crystal; theory; distance to the nearest Ir atom (at its lowest site) [Å]; height above the clean surface's outermost atom (at its lowest site) [Å]; Bader charge (at its lowest site) [e]; magnitude of its Hirshfeld spin moment (at its lowest site) [μB]
single Ta adatom on 3% biaxially tensile-strained Ir(111); r2SCAN+rVV10; 2.39; 1.67; 1.25; 0.00